| Crystal | Symmetry | Method | net magnetic moment μ [μB per atom] |
|---|---|---|---|
| orthorhombic Ru2Pd3Sb5 | Pnma, #62 | r2SCAN+rVV10 | 0.00 |
| tetragonal SrFeZnGeAs | P4/nmm, #129 | DFT (r2SCAN) | 0.00 |
| TaN2 | P-3m1 | DFT (r2SCAN) | 0.00 |
| tetragonal LaYGa2O6 | I-4, #82 | r2SCAN+rVV10 | 0.00 |
| Zn2TiMoN4 | P-3m1 | DFT (r2SCAN) | 0.00 |
| tetragonal Ag2GaAlTe4 | I-4, #82 | r2SCAN+rVV10 | 0.00 |
| tetragonal LiCa4AuSi2 | I4/mcm, #140 | DFT (r2SCAN) | 0.00 |
| monoclinic GaTiO3 | P21/m, #11 | r2SCAN+U | 0.00 |
| monoclinic W3Se5S5 | P21, #4 | r2SCAN+rVV10 | 0.00 |
| trigonal MgC | P3, #143 | r2SCAN+rVV10 | 0.00 |
| orthorhombic Mn3FeGe3 | Cmc21, #36 | DFT (r2SCAN) | 1.63 |
| triclinic Ga5Ge3 | P-1, #2 | DFT (r2SCAN) | 0.00 |